Calculated properties

compound; case; theory; remark; log10 of the rate constant from the adsorbed state in s⁻¹ at 250 °C
non-crystalline Si₃N₄ with 4.3 surface NH₂ and 4.3 surface NH per square nanometer; "reaction [C2H2N3]* + Hf(NMe2)4 → NMe2* + [C2H2N3]Hf(NMe2)3 (Hf(NMe2)4 = tetrakis(dimethylamido)hafnium) at a full inhibitor layer of 1,2,4-triazole (bound by triazole + NH2* → C2H2N3* + NH3; 3.4 per nm²), 1.16 nm² supercell, gas pressure 10 Pa"; transition-state theory on optB88-vdW//r²SCAN+rVV10; "not checked against measurements; its edge-sharing tetrahedra may be unusually reactive; one patch of a glass that a learned potential made; the slab has a lower form; with estimated vibrations"; -4.5
OH-terminated amorphous SiO₂ (4.1 OH nm⁻²); "reaction Mo(CO)6 → Mo(CO)5* + CO at a full inhibitor layer of butyltrihydroxysilane (bound by Si(nBu)(OH)3 + H* → SiC4H11O2* + H2O; 2.8 per nm²), less one molecule per cell,, 1.45 nm² supercell, gas pressure 10 Pa"; transition-state theory on HSE06-D3(BJ)//r²SCAN+rVV10; "not checked against measurements; an unconfirmed saddle; one patch of a glass that a learned potential made; the slab has a lower form; with estimated vibrations"; -0.9
OH-terminated amorphous Al₂O₃ (7.2 OH nm⁻²); "reaction [C5H5N]* + Mo(CO)6 → [C5H5N]Mo(CO)5* + CO at a full inhibitor layer of pyridine (bound by pyridine → pyridine*; 0.9 per nm²), 1.11 nm² supercell, gas pressure 10 Pa"; transition-state theory on rev-vdW-DF2//r²SCAN+rVV10; "not checked against measurements; from a constrained structure, not a true saddle; one patch of a glass that a learned potential made; the slab has a lower form; with estimated vibrations"; -10.1
OH-terminated amorphous HfO₂ (6.7 OH nm⁻²); "reaction HfCl4 → HfCl3* + Cl* at a full inhibitor layer of 2,2,6,6-tetramethyl-3,5-heptanedione (enol) (bound by Hthd + OH* → C11H19O2* + H2O; 1.7 per nm²), 1.19 nm² supercell, gas pressure 10 Pa"; transition-state theory on optB88-vdW//r²SCAN+rVV10; "not checked against measurements; from a constrained structure, not a true saddle; one patch of a glass that a learned potential made; the top may be a constrained point on the way into the layer; with estimated vibrations"; -1.7
pristine Ru(0001); "reaction Ru(C6H6)(chd) → C12H13Ru* + H* (by C-H scission; Ru(C6H6)(chd) = (benzene)(1,3-cyclohexadiene)ruthenium) at a full inhibitor layer of butanethiol (bound by BuSH → C4H9S* + ½ H2; 5.7 per nm²), 1.57 nm² supercell, gas pressure 10 Pa"; transition-state theory on optB88-vdW//r²SCAN+rVV10; "not checked against measurements; a surface atom is drawn up, over an unknown barrier; from a constrained structure, not a true saddle; with estimated vibrations"; -53.1
bare W(110); "reaction Hf(NEtMe)4 → C12H31HfN4* + H* (by C-H scission; Hf(NEtMe)4 = tetrakis(ethylmethylamido)hafnium) at a full inhibitor layer of butylphosphonic acid (bound by BuPO3H2 → PC4H10O3* + ½ H2; 5.4 per nm²), 1.48 nm² cell, gas at 10 Pa"; transition-state theory on rev-vdW-DF2//r²SCAN+rVV10; "not checked against measurements; from a constrained structure, not a true saddle; with estimated vibrations"; -67.2
bare TiN(100); "reaction [C5H4N]* + Ru(chd)(CO)3 → [C5H4N]Ru(chd)(CO)2* + CO (Ru(chd)(CO)3 = tricarbonyl(1,3-cyclohexadiene)ruthenium) at a full inhibitor layer of pyridine (bound by pyridine → C5H4N* + ½ H2; 4.5 per nm²), less one molecule per cell,, 1.78 nm² cell, gas at 10 Pa"; transition-state theory on rev-vdW-DF2//r²SCAN+rVV10; "not checked against measurements; a spectator ligand has slipped on or left its metal; from a constrained structure, not a true saddle; other bonds change too; with estimated vibrations"; -14.6